formula & system & theory & remark & log10 of the reactive sticking coefficient at 300 °C, neglecting site blocking by the layer \\
\hline
dissociation of adsorbed HCOOH into adsorbed CHOH and O on Ru(10$\bar{1}$5) with 1.8 preadsorbed Cp ligands per nm² & 1.69 nm² surface supercell & harmonic transition-state theory on optB88-vdW//rev-vdW-DF2 & the same calculation in rev-vdW-DF2 missed its lab check on clean surfaces' barriers; any barrier to entering the layer is left out & -0.6 \\
reaction Ir(MeCp)(cod)* → Ir(MeCp)* + cod* on Ir(111) precovered with 0.6 (MeCp) per nm² & 1.61 nm² cell, cod: 1,5-cyclooctadiene & harmonic transition-state theory on RPBE//rev-vdW-DF2 & DFT didn't follow the whole path; may be too fast, as any rise to the separated fragments isn't counted & -30.4 \\